First-principles data

Calculations on the (010) surface of Na2ZrSe3 [C2/m] (17.9 Å film) with MACE-MPA-0+D3(BJ) (machine-learned potential) yield a specific surface energy of 0.9 J/m^2.
Calculations on a (100) slab of SrPdCuGe2 [I-4m2] (slab thickness = 4.3 Å) with r2SCAN+SOC (remark: doubtful: it includes the strain energy of another functional's geometry) yield a specific surface energy of 1.0 J/m^2.
With HSE06 hybrid DFT, we obtain for a (110) slab of Hf3TaRh2 [P4/mmm] (slab thickness = 9.2 Å) (remark: doubtful: it includes the strain energy of another functional's geometry) a specific surface energy of 1.9 J/m^2.
With HSE06 hybrid DFT, we obtain for a (110) slab of Y3Ru2Au [P4/mmm] (slab thickness = 12.0 Å) (remark: doubtful: it includes the strain energy of another functional's geometry) a specific surface energy of 1.5 J/m^2.
Calculations on a (100) slab of Cs2AuBr7 [I4/mmm] (slab thickness = 4.0 Å) with HSE06 hybrid DFT yield a specific surface energy of 0.1 J/m^2.
Calculations on a (010) slab of Sc5HfN6 [C2/m] (slab thickness = 14.2 Å) with r2SCAN meta-GGA yield a specific surface energy of 2.9 J/m^2.
With r2SCAN meta-GGA, we obtain for the (110) surface of Sc3Rh2Al [P4/mmm] (9.1 Å film) a specific surface energy of 1.6 J/m^2.
With DFT (PBEsol), we obtain for a (100) slab of MgHf2Ni2 [P4/mbm] (slab thickness = 3.6 Å) a specific surface energy of 2.0 J/m^2.
With DFT (PBEsol), we obtain for a (11-20) slab of CdZn2S2Te [P3m1] (slab thickness = 4.1 Å) a specific surface energy of 0.3 J/m^2.
Calculations on a (11-20) slab of VCoSi [P6_3mc] (slab thickness = 5.8 Å) with optB88-vdW (remark: doubtful: it includes the strain energy of another functional's geometry) yield a specific surface energy of 2.7 J/m^2.
With r2SCAN meta-GGA, we obtain for the (110) surface of Y5PtAu4 [P4/mmm] (5.0 Å film) a specific surface energy of 1.1 J/m^2.
Calculations on a (100) slab of Pb4CdTe5 [C2/m] (slab thickness = 15.4 Å) with HSE06 hybrid DFT yield a specific surface energy of 0.3 J/m^2.
Calculations on a (010) slab of Pu [Fddd] (slab thickness = 4.1 Å) with MS-B86bl (remark: doubtful: it includes the strain energy of another functional's geometry) yield a specific surface energy of 2.3 J/m^2.
Calculations on a (100) slab of LaNbPO [P4/nmm] (slab thickness = 8.0 Å) with DFT (PBEsol) yield a specific surface energy of 1.5 J/m^2.
Calculations on a (110) slab of ordered Ba0.5Ca0.5Au [Fm-3m] (slab thickness = 10.7 Å) with r2SCAN meta-GGA yield a specific surface energy of 0.4 J/m^2.
Calculations on a (010) slab of CuGaSTe [Cc] (slab thickness = 12.0 Å) with r2SCAN meta-GGA yield a specific surface energy of 0.4 J/m^2.